Calculated properties

[rev-vdW-DF2] TiF₄ on the Si/Ti-terminated (0001) surface of Ti₅Si₃ (remark: the program warned about an electronic state): smallest bond length between Ti of the adsorbate and Si of the surface = 2.46 Å, shortest bond between an Ti atom of the adsorbate and an Ti atom of the surface = 2.88 Å, smallest bond length between F of the adsorbate and Ti of the surface = 2.07 Å, longest Ti-F bond length in the adsorbate = 2.28 Å
[rev-vdW-DF2] TiI₃ on a C54 TiSi₂(131) surface terminated by both Si and Ti atoms (indexed with a < b < c): smallest bond length between Ti of the adsorbate and Si of the surface = 2.48 Å, shortest bond between an Ti atom of the adsorbate and an Ti atom of the surface = 3.05 Å, smallest bond length between I of the adsorbate and Ti of the surface = 2.75 Å, smallest bond length between I of the adsorbate and Si of the surface = 3.05 Å, longest Ti-I bond length in the adsorbate = 2.79 Å
[rev-vdW-DF2] Ti(cyclo[CCHCHCHCHCH]) adsorbed on Si-terminated TiSi(210) (axes b < c < a): smallest bond length between Ti of the adsorbate and Si of the surface = 2.45 Å, shortest bond between an Ti atom of the adsorbate and an Ti atom of the surface = 2.86 Å, smallest bond length between C of the adsorbate and Si of the surface = 1.93 Å, smallest bond length between C of the adsorbate and Ti of the surface = 2.31 Å, longest Ti-C bond length in the adsorbate = 2.36 Å, longest C-C bond length in the adsorbate = 1.46 Å